DFT results

At the r2SCAN level, SrRh3Sn2 [P6/mmm] shows a theoretical energy band gap of 0.00 eV.

At the PBE level, Sm3Ir2Pt2Al4 [Immm] (remark: 4f moments left out) shows a total magnetic moment per atom of 0.00 Bohr magnetons per atom.

According to r2SCAN+rVV10, Tl4TiTe4 [P21/c] has a heat of formation of -0.49 eV atom⁻¹.

At the PBE level, Lu2Zn17 [R-3m] shows a total magnetic moment per atom of 0.00 Bohr magnetons per atom.

At the r2SCAN level, Hf2Si2PSe [P4/nmm] shows a volume per atom of 18.0 A^3/atom.

At the r2SCAN level, Zr4CdSi2 [Cmmm] shows a volume per atom of 19.2 A^3/atom.

At the r2SCAN+rVV10 level, AgRhP2S6 [P-31c] shows a total magnetic moment per atom of 0.00 Bohr magnetons per atom.

At the PBE level, TaV4SnC3 [Pmn21] shows an incompressibility of 197 GPa.

According to r2SCAN, ScMnNi4 [Cmmm] has a volume per atom of 13.1 A^3/atom.

At the r2SCAN level, Tl5Pd2F13 [I4/mmm] shows a density ρ of 7.99 g/cc, a decomposition energy ΔEd (compound minus competing phases) of 20 meV/atom and a cohesive energy Ec of 3.33 eV atom⁻¹.

At the r2SCAN level, Cs3Au(CN)2 [P-3m1] shows a density ρ of 4.62 g/cc, a decomposition energy ΔEd (compound minus competing phases) of 86 meV/atom and a cohesive energy Ec of 4.15 eV atom⁻¹.

According to PBE, rock-salt yttrium arsenide [Fm-3m] has a density ρ of 5.51 g/cc, a cohesive energy Ec of 5.15 eV atom⁻¹ and a density of states at the Fermi level of 0.11 per eV per atom. Experimentally, it has a density of 5.59 g/cm³ (cubic) and a cohesive energy of 1043 kJ/mol (heats of formation).

At the r2SCAN level, Pt2PbBi [P-6m2] shows an incompressibility of 112 GPa.

According to r2SCAN+rVV10, iron phosphate-II has a heat of formation of -2.15 eV atom⁻¹. As measured, FePO4 (phase not stated) has a formation enthalpy of -1297 kJ/mol.

At the r2SCAN+rVV10 level, MnPdTe4 [C2/m] shows a volume per atom of 25.4 A^3/atom.

According to PBE, CsBaI3 [Pnma] has a density ρ of 3.80 g/cc, a decomposition energy ΔEd (compound minus competing phases) of -1 meV/atom and a cohesive energy Ec of 3.03 eV atom⁻¹. Experimentally, CsBaI3 (phase not stated) has a density of 4.8 g/cm³ (single crystal, Eu-doped).

According to r2SCAN, AgMnCl3 [Cmcm] has a largest atom-resolved magnetic moment of 4.43 μB, a magnetization of 0.00 T and an energy of the lowest non-ferromagnetic order relative to the ferromagnetic state of -14 meV per magnetic atom.

At the HSEsol level, CsPbBr3 [C2/c] shows a theoretical Eg^dir of 4.04 eV, a density ρ of 4.86 g/cc and a decomposition energy ΔEd (compound minus competing phases) of 29 meV/atom. In the lab, CsPbBr3 (orthorhombic, Pnma) shows a density of 4.87 g/cm³ (300 K).

According to PBE, FeHf(BO3)2 [P-1] has a volume per atom of 10.3 A^3/atom.

At the r2SCAN level, LiMgH2(BH4) [C2] shows a heat of formation of -0.28 eV atom⁻¹.

According to HSE06, Ca3AsBr3 [Pm-3m] has a theoretical Eg^dir of 2.53 eV.

According to r2SCAN+U, Cr2VMoO8 [Immm] has a density ρ of 5.14 g/cc.

At the r2SCAN+U level, VCl4 [P21/c] shows a theoretical energy band gap of 0.87 eV.

At the r2SCAN+rVV10 level, VBO4 [I-4] shows a heat of formation of -2.50 eV atom⁻¹.